Computed values

Task: estimate the GGA-PBEsol result for wurtzite-type GaN with zinc substituted on 16.7% and titanium on 16.7% of the cation sites (stress-free, one quasi-random Ga32Zn8Ti8N48 cell) (remark: not checked against measurements).
Answer: low-frequency dielectric constant for E ⊥ c, clamped cell 12.13 and static dielectric constant along c at fixed strain 14.15

Task: estimate the r²SCAN+rVV10 result for a single Ru adatom on Cu(110).
Answer: nearest-neighbour distance to Cu at the saddle point for the most facile hop 2.37 Å, transition-state height above the clean surface's topmost atom, for the lowest-barrier hop 1.17 Å, Bader charge at the saddle point of the lowest-barrier hop -0.03 e and Hirshfeld spin moment (absolute value) of the diffusing adatom at the top of the lowest hopping barrier 2.23 μ_B

Task: estimate the B2GP-PLYP-D3(BJ)//ωB97X-D3(BJ) result for the gas-phase dissociative electron attachment e⁻ + GaMe(nBu) → Ga(nBu) + CH3⁻ (remark: not checked against measurements).
Answer: reaction threshold energy from thermochemistry at 0 K 1.48 eV

Task: estimate the ωB97M-V//ωB97X-D3(BJ) result for H⁺ elimination from SbHF⁺ in vacuum to yield SbF (remark: not checked against measurements).
Answer: dissociation energy D_0 7.35 eV

Q: What does optB88-vdW//rev-vdW-DF2 give for the reaction Ni(dmap)* + H* → Ni* + Hdmap* on Al/Ni-terminated NiAl(110) (Hdmap: 1-dimethylamino-2-propanol, dmap: 1-dimethylamino-2-propoxide) (remark: this method puts whole depositions too far uphill)?
A: The energy of reaction with all species adsorbed separately is 1.24 eV.

Task: estimate the r²SCAN result for F_O in low-density a-InGaZnO4 (4.75 g/cm³) (Fermi level at the conduction band minimum, against ½F2 and ½O2) (remark: a learned potential made the glass; not checked against measurements; some of its traps are shallow in r2SCAN, and may ionise in a larger cell).
Answer: site-to-site variation (standard deviation) of ΔHf for the defect with charge -1 0.49 eV

Q: What does transition-state theory on ωB97M(2)//PBE0-D3(BJ) give for the gas-phase reaction BH2(OEt) → BH2(OH) + C2H4 (remark: not checked against measurements)?
A: The log10 k_uni (s⁻¹) in the high-pressure limit at 200 °C is -16.3, the log10 k_uni (s⁻¹) in the high-pressure limit at 300 °C is -11.0 and the log10 k_uni (s⁻¹) in the high-pressure limit at 400 °C is -7.3.

Q: What does r²SCAN give for (0001) cleavage with H occupying interstitial sites on the fracture plane in ruthenium metal [P63/mmc] (31.58 H per nm² or 2 per primitive cell of the plane, neutral cell, cut between atomic planes 2.13 Å apart) (remark: not checked against measurements)?
A: The relaxed W_sep (total for the two surfaces) is 0.731 J m⁻².